Simulation summary

formula  system  functional  remark  calculated doping-induced band gap change between the host-like band edges [eV]
ZnTe (F-43m) with P replacing 1.56% of the Te atoms (2.8×10²⁰ cm⁻³)  periodic array of neutral dopants, at the undoped r2SCAN+rVV10 lattice, no spin-orbit coupling  TASK on r2SCAN geometries  the same calculation in HSE06 missed its lab check  -0.022